## polar Pca2₁ orthorhombic HfO2, εxx = εyy = 0% referred to the polar phase's (011) plane, this phase's own lowest-energy orientation
DFT (PBEsol) results
remark: not checked against measurements
shortest axis of the pseudocubic unit cell: 5.017 angstrom
intermediate axis length of the pseudocubic unit cell: 5.041 angstrom
longest edge of the pseudocubic cell: 5.228 angstrom